First-principles data

With DFT-r2SCAN, we obtain for tetragonal Ta2CuAl5 (P4/mmm) a volume of 15.5 Å³/atom.
Calculations on tetragonal Mg3Zn3S4Se2 (P4mm) with DFT-r2SCAN yield a volume of 17.9 Å³/atom.